Calculated properties

a shorted capacitor of polar (Pca21) Hf0.5Zr0.5O2 (001) between Mo(110) electrodes, 8 cation planes thick, ordered alloy, bcc Mo strained to fit the film, abrupt single-domain model, polarization counted from cubic fluorite, with Hf in place of all the outermost cations at its top interface by LDA on r²SCAN+rVV10 geometries (remark: not checked against measurements; such voltages were far off in lab checks, mostly with the wrong sign) => built-in voltage (top electron barrier minus bottom, at zero displacement field) -0.06 V
a shorted capacitor of polar (Pca21) Hf0.5Zr0.5O2 (001) between W(110) electrodes, 8 cation planes thick, ordered alloy, bcc W strained to fit the film, abrupt single-domain model, polarization counted from cubic fluorite, with Mo in place of all the outermost cations and 1 O added for each outermost cation at its top interface by r²SCAN+rVV10 (remark: not checked against measurements; sensitive to spin; such voltages were far off in lab checks, mostly with the wrong sign) => built-in voltage (top electron barrier minus bottom, at zero displacement field) 0.38 V
zero-bias MIM junction of FE HfO2(001) (Pca2_1) with W(110) on both sides, 8 cation planes thick, bcc W strained to fit the film, abrupt single-domain model, polarization counted from cubic fluorite, with 1/2 O added and 1/2 H added for each outermost cation at its top interface by LDA on r²SCAN+rVV10 geometries (remark: not checked against measurements; such voltages were far off in lab checks, mostly with the wrong sign) => built-in voltage (top electron barrier minus bottom, at zero displacement field) -0.01 V
shorted MIM structure with rhodium-terminated RhAl(001) plates and a (001)-oriented P4mm PbZr0.5Ti0.5O3 insulator, 16 cation planes thick, ending in (Zr,Ti)O2 below and PbO above, ordered alloy, CsCl-type RhAl strained to fit the film, abrupt single-domain model by RPBE on r²SCAN+rVV10 geometries (remark: not checked against measurements; the electrode is strained by up to 5.2%; a band edge is near the Fermi level in r2SCAN+rVV10, so carriers may spill into the film; such voltages were far off in lab checks, mostly with the wrong sign) => built-in voltage (top electron barrier minus bottom, at zero displacement field) 0.61 V
zero-bias MIM junction of FE Hf0.5Zr0.5O2(111) (Pca2_1) with Ru(0001) on both sides, 6 cation planes thick, ordered alloy, hcp Ru strained to fit the film, abrupt single-domain model, polarization counted from cubic fluorite, with Mo in place of all the outermost cations and 1 O added for each outermost cation at its top interface by LDA on r²SCAN+rVV10 geometries (remark: not checked against measurements; rough, as the potential in the film isn't linear; such voltages were far off in lab checks, mostly with the wrong sign) => built-in voltage (top electron barrier minus bottom, at zero displacement field) 0.33 V
a shorted capacitor of polar (Pca21) Hf0.5Zr0.5O2 (001) between Ta-ended TaN(111) electrodes, 8 cation planes thick, ordered alloy, rock-salt TaN strained to fit the film, abrupt single-domain model, polarization counted from cubic fluorite, with 1/2 O added for each outermost cation at its top interface by TASK on r²SCAN+rVV10 geometries (remark: not checked against measurements; an electrode reconstructed; such voltages were far off in lab checks, mostly with the wrong sign) => built-in voltage (top electron barrier minus bottom, at zero displacement field) -0.49 V
a shorted capacitor of polar (Pca21) Hf0.5Zr0.5O2 (001) between Si-ended CoSi2(001) electrodes, 8 cation planes thick, ordered alloy, fluorite-type CoSi2 strained to fit the film, abrupt single-domain model, polarization counted from cubic fluorite, with 1/2 O added and 1/2 H added for each outermost cation at its top interface by LDA on r²SCAN+rVV10 geometries (remark: not checked against measurements; the electrode is strained by up to 5.1%; an electrode reconstructed; electrons in the film probably pin an interface's barrier; such voltages were far off in lab checks, mostly with the wrong sign) => built-in voltage (top electron barrier minus bottom, at zero displacement field) -0.04 V
polar o-phase (Pca21) Hf0.5Zr0.5O2 (111) layer between two grounded Pt (111) contacts, 6 cation planes thick, ordered alloy, fcc Pt strained to fit the film, abrupt single-domain model, polarization counted from cubic fluorite, with 1/2 H added for each outermost cation at its top interface by LDA on r²SCAN+rVV10 geometries (remark: not checked against measurements; an electrode reconstructed; such voltages were far off in lab checks, mostly with the wrong sign) => built-in voltage (top electron barrier minus bottom, at zero displacement field) -0.22 V
Pt(111)/wz-AlN(0001)/Pt(111) heterostructure under short-circuit conditions, 8 cation planes thick, fcc Pt strained to fit the film, abrupt single-domain model, with 1/3 N removed and 1/3 O added for each outermost cation at its top interface by r²SCAN+rVV10 (remark: not checked against measurements; an electrode reconstructed; such voltages were far off in lab checks, mostly with the wrong sign) => built-in voltage (top electron barrier minus bottom, at zero displacement field) -0.47 V
(0001)-oriented wurtzite Al0.67Sc0.33N sandwiched between bottom Mo(110) and top Al(111) in short circuit, 8 cation planes thick, ordered alloy with zigzag chains of the rarer cation, bcc Mo and fcc Al strained to fit the film, abrupt single-domain model by LDA on r²SCAN+rVV10 geometries (remark: not checked against measurements; an electrode reconstructed; such voltages were far off in lab checks, mostly with the wrong sign) => built-in voltage (top electron barrier minus bottom, at zero displacement field) -0.20 V
wurtzite AlN(0001) capacitor with Ru(0001) electrodes under short-circuit boundary conditions, 8 cation planes thick, hcp Ru strained to fit the film, abrupt single-domain model, with 2/3 N added for each outermost cation at its top interface by PBEsol on r²SCAN+rVV10 geometries (remark: not checked against measurements; such voltages were far off in lab checks, mostly with the wrong sign) => built-in voltage (top electron barrier minus bottom, at zero displacement field) -0.64 V
zero-bias MIM junction of FE ZrO2(001) (Pca2_1) with W(110) on both sides, 8 cation planes thick, bcc W strained to fit the film, abrupt single-domain model, polarization counted from cubic fluorite, with 1/2 O removed and 1/2 N added for each outermost cation at its top interface by PBEsol on r²SCAN+rVV10 geometries (remark: not checked against measurements; such voltages were far off in lab checks, mostly with the wrong sign) => built-in voltage (top electron barrier minus bottom, at zero displacement field) -0.28 V
a shorted capacitor of polar (Pca21) Hf0.5Zr0.5O2 (001) between Ti-ended TiN(111) electrodes, 8 cation planes thick, ordered alloy, rock-salt TiN strained to fit the film, abrupt single-domain model, polarization counted from cubic fluorite, with Pt in place of the metal of the electrode's first plane at its top interface by PBEsol on r²SCAN+rVV10 geometries (remark: not checked against measurements; an electrode reconstructed; such voltages were far off in lab checks, mostly with the wrong sign) => built-in voltage (top electron barrier minus bottom, at zero displacement field) 1.79 V
Mo(110)/wz-Al0.67Sc0.33N(0001)/Mo(110) heterostructure under short-circuit conditions, 8 cation planes thick, ordered alloy with zigzag chains of the rarer cation, bcc Mo strained to fit the film, abrupt single-domain model, with 1 N removed and 1 O added for each outermost cation at its top interface by PBEsol on r²SCAN+rVV10 geometries (remark: not checked against measurements; such voltages were far off in lab checks, mostly with the wrong sign) => built-in voltage (top electron barrier minus bottom, at zero displacement field) -0.20 V
wurtzite-phase Al0.67Sc0.33N (0001) layer between two grounded Ti-terminated TiN (111) contacts, 8 cation planes thick, ordered alloy with zigzag chains of the rarer cation, rock-salt TiN strained to fit the film, abrupt single-domain model, with W in place of the metal of the electrode's first plane at its top interface by LDA on r²SCAN+rVV10 geometries (remark: not checked against measurements; the electrode is strained by up to 5.6%; an electrode reconstructed; such voltages were far off in lab checks, mostly with the wrong sign) => built-in voltage (top electron barrier minus bottom, at zero displacement field) -0.10 V